Computed values

[GGA-PBEsol] K3Na3Cd3Sn2PbS12 in C2, #5 (remark: doubtful: it relaxed to a cell whose proportions differ from the given one's by over 8%): onset of strong absorption (10 per μm) = 2.119 eV, reflectance at 589 nm = 23.31 %, refractive index at 589 nm = 2.781, extinction coefficient at 589 nm = 0.458, refractive index at 193 nm = 1.972, extinction coefficient at 193 nm = 1.593
[HSE] Sc4In2AlN7 in Cm, #8, neutral vacant Sc site (Vac_{Sc}) (site 4 of 4), 42-atom supercell, referenced to the pure elements (remark: doubtful: it includes the strain energy of another functional's geometry): formation energy = 10.86 eV
[HSE] Au, substitutional Sc dopant (Sc_{Au}), 1 in every 27 substituted: substitution energy = -2.26 eV
[GGA-PBEsol] KLiCrO4 in I-4, #82, (1 0 0)-oriented surface, t_film = 8.3 Å: surface energy = 0.23 J/m²
[GGA-PBEsol] Cs3PtO4 in I4/mmm, #139, F atom occupying an O lattice site (F_{O}), 1 in every 16 substituted: substitution energy = -2.45 eV
[SevenNet-l3i5 (machine-learned potential)] Cs2HgF4 in I4/mmm, (001) surface, 21.4 Å film: surface energy = 0.12 J/m²
[r²SCAN] SrLa2P in R3m, (11-20) surface, 6.1 Å film: mean distance to the nearest neighbour = 3.161 Å, distance between the film's outermost nuclei = 4.212 Å, shortest distance between two atoms = 2.804 Å
[r2SCAN+SOC] Pt2CuAl in Pmmm, #47, neutral vacant Al site (Vac_{Al}), 32-atom supercell, referenced to the pure elements (remark: doubtful: it includes the strain energy of another functional's geometry): formation energy = 3.17 eV
[r²SCAN] Pd3Bi2S2 in I213, #199, neutral S on the Pd site (S_{Pd}), simulation box of 28 atoms: density of states within about 0.4 eV of the Fermi level = 0.290 states/eV per atom
[MACE-MPA-0 (machine-learned potential)] Ru2PtNiAl4 in P4mm, #99, Mn atom occupying a Ru lattice site (Mn_{Ru}) (14-fold site), 1 in every 8 substituted: substitution energy = 0.74 eV
[r2SCAN+SOC] MoCr4 in I4/m, #87, neutral vacant Cr site (Vac_{Cr}), simulation box of 25 atoms (remark: doubtful: the average over energy may be far from the value at the Fermi level itself, and can even change the other way): density of states within about 0.4 eV of the Fermi level = 0.732 states/eV per atom
[GW (G0W0@PBEsol)] HfTeHI in R3m, #160: theoretical band gap = 2.04 eV
[MACE-MPA-0 (machine-learned potential)] VWAl in P3m1, #156: lowest optical phonon at the zone centre (negative if imaginary) = 164.8 cm⁻¹
[HSE] Mg2AuZn3 in R-3m, #166: formation energy = -0.28 eV per atom
[r²SCAN] TaNb2Mn3 in P4/mmm, #123, neutral Nb on the Ta site (Nb_{Ta}), simulation box of 24 atoms: density of states within about 0.4 eV of the Fermi level = 0.341 states/eV per atom
[HSE] Sr2Pd2Ga in Fdd2, (100) surface, 10.1 Å film (remark: doubtful: it includes the strain energy of another functional's geometry): surface energy = 0.85 J/m²
[GGA-PBEsol] SrLa3LiMg in I4/mmm, #139: formation energy = 0.10 eV per atom
[GGA-PBEsol] NbWIrO9 in P3, #143, neutral interstitial Nb (Nb_{i}), 36-atom supercell, referenced to the pure elements: formation energy = -7.86 eV
[r²SCAN] MgCd3Zn2O6 in R3, #146, neutral vacant Cd site (Vac_{Cd}), 24-atom supercell, referenced to the pure elements: formation energy = 5.46 eV
[TM] SrPtIn in Pnma, #62: density of states within about 0.4 eV of the Fermi level = 0.523 states/eV per atom
[r²SCAN] LaCu2SnSb in Cmme, #67, Zn atom occupying a Cu lattice site (Zn_{Cu}) (5-fold site), 1 in every 12 substituted: lattice constant a = 6.409 Å, lattice constant b = 6.341 Å, lattice constant c = 10.69 Å, mean distance from the doped site to its 5 nearest neighbours = 2.699 Å, change in volume per atom = 0.966 %
[r²SCAN] VRh2Ga in P4/mmm, (110) surface, 7.9 Å film: surface energy = 2.12 J/m²
[GGA-PBEsol] Hg2Sn4TeSSe4 in Cmmm, #65: density of states within about 0.4 eV of the Fermi level = 0.324 states/eV per atom
[r2SCAN+D3(BJ)] CaSb2O4 in C2/m, #12: theoretical widest gap near the Fermi level = 3.071 eV, theoretical gap between filled and empty levels = 3.071 eV